First-principles data

1. Bi2 Se1 Te2 (space group #166), 2D form, 1-layer: PBE+D3(BJ) electron affinity (EA) 4.46 eV
2. Cu2 O4 S1 (space group #70), 2D form, 2 monolayers: rVV10 electron affinity (EA) 3.90 eV
3. Al1 In2 N1 P2 (space group #156), (11-20) face, thickness t = 5.8 Å: RPBE electron affinity (EA) 4.28 eV
4. ordered Al0.5Ga0.5Te, 2D form: r2SCAN electron affinity (EA) 3.52 eV
5. ordered Zn0.25Cd0.75Se (space group #121), 2D form, 2 monolayers: LDA electron affinity (EA) 4.68 eV
6. Al4 As3 F3 (space group #8), (010) face, thickness t = 4.0 Å: PBE electron affinity (EA) 3.55 eV
7. BiSbTe3, sheet: PBEsol electron affinity (EA) 4.38 eV
8. Ge1 N4 Si2 (space group #11), (010) face, thickness t = 4.4 Å: PBEsol electron affinity (EA) 5.24 eV